Simulation summary

Calculations on rhombohedral GaAl₆As₅Sb₂ (#160) with PET-MAD-S 1.6 (machine-learned potential) yield a c44 of 32.33 GPa, a Hill-averaged Poisson ratio of 0.258, an estimated Vickers hardness (empirical correlation) of 5.376 GPa, an isotropic aggregate VP of 5.174 km s⁻¹, a polycrystalline transverse sound velocity of 2.954 km s⁻¹ and a θD from the mean sound velocity of 335.6 K.
With MACE-MPA-0+D3(BJ) (machine-learned potential), we obtain for CdHgZn5Se7 (R3m) a c44 of 15.89 GPa, a Hill-averaged Poisson ratio of 0.348, an isotropic aggregate VP of 3.812 km s⁻¹, a polycrystalline transverse sound velocity of 1.842 km s⁻¹ and a θD from the mean sound velocity of 212.2 K.